DFT results

## La2Ti2O7 (Fd-3m), on the lattice of La2Zr2O7
GGA-PBE results
calculated band gap: 2.59 eV
measured: unstrained La2Ti2O7 (P21): optical gap 4.0 eV